formula, space group, system, theory, remark, energy of formation [eV]
ordered Sb2S0.5Te2.5, P1, "neutral Sb self-interstitial, 30-atom cell, from the pure elements", revPBE+D3(BJ), doubtful: it includes the strain energy of another functional's geometry, 1.43
Zr2Al, I4/mcm, "neutral N interstitial defect, 24-atom cell, Al-rich", PBEsol, doubtful: it includes the strain energy of another functional's geometry, -3.15
rock salt BaSe, Fm-3m, "neutral Se self-interstitial, 32-atom cell, Ba-rich", MACE-MPA-0+D3(BJ) (machine-learned potential), -, 5.50
TaSiC2, P63mc, "neutral Ta antisite on the Si site, 32-atom cell, from the pure elements", PET-OMat-S (machine-learned potential), -, 0.30